Computed values

When Ag6BiO8(CO3) (space group Cc, monoclinic) (metal: Li, role: cathode, start: crystal) is calculated with r2SCAN+rVV10, the average discharge voltage to a 1.5 V cutoff vs. Li metal is 2.79 V, the specific capacity for lithium down to 1.5 V is 462 mAh/g and the ΔV/V0 after Li uptake to a lower cutoff of 1.5 V is 56 %.